| Crystal | Case | Method | Remark | Result |
|---|---|---|---|---|
| zinc-blende GaP | complex formed by a S dopant on a P site and an O dopant on a P site, charge +1, spin 1/2, about Cs symmetry | r2SCAN on HSE06 geometries | this charge is never the stable one | net spin on all the Ga atoms 0.56 electrons; net spin on all the O atoms 0.10 electrons; net spin on all the P atoms 0.28 electrons; net spin on all the S atoms 0.06 electrons |
| wurtzite GaN | Ta dopant on a Ga site, charge +1, spin 1/2, about Cs symmetry | DD-PBE0 on HSE06 geometries | - | net spin on all the Ga atoms 0.12 electrons; net spin on all the N atoms 0.20 electrons; net spin on all the Ta atoms 0.67 electrons |
| beta-Ga2O3 | complex formed by a S dopant on an O site and a Mg dopant on a Ga site, charge 0, spin 1/2, on the O site with 3 Ga at a mean 1.91 Å and the Ga site with 6 O at a mean 2.00 Å, about C1 symmetry | DD-PBE0 on HSE06 geometries | this charge is never the stable one | net spin on all the Ga atoms 0.00 electrons; net spin on all the Mg atoms 0.04 electrons; net spin on all the O atoms 0.36 electrons; net spin on all the S atoms 0.61 electrons |
| zinc-blende SiGe | complex formed by the H interstitial and a Ga dopant on a Si site, an ordered alloy, charge -1, spin 1/2, about Cs symmetry | HSE06 hybrid DFT | this charge is never the stable one; probably depends on the cell's size | net spin on all the Ga atoms 0.01 electrons; net spin on all the Ge atoms 0.38 electrons; net spin on all the H atoms 0.05 electrons; net spin on all the Si atoms 0.56 electrons |